Calculated properties

| compound | case | theory | remark | result |
|---|---|---|---|---|
| hydrogen-terminated silicon (110) with one Si-H bond per top-layer atom | etch step Cl2(g) → Cl (on the site's neighbour Si) + Cl (on the site's own Si), with the surface's Si-Si parted (the first reaction of Cl2 near the Si-Si back bond of (*Si)(*SiH)2SiH), simulation box with 1.25 nm² in-plane area | r2SCAN+rVV10 | - | outward dipole moment of the cell at the TS relative to the unreacted surface -0.73 e Å; Hirshfeld charge of the reacting Si in the TS 0.09 e; change in outward dipole moment per cell from the initial surface to the adsorbed products -0.21 e Å |
| (101) surface of α-cristobalite SiO₂ with 4.9 Q³ silanols per nm² | reaction O-H* + La(iPrCp)3 → O-La(iPrCp)2* + iPrCpH (first ligand exchange), simulation box cross-sectional area: 1.63 nm2 | r2SCAN+rVV10 | crowded by its periodic images | outward dipole moment of the cell at the transition state relative to the unreacted surface 0.54 e Å |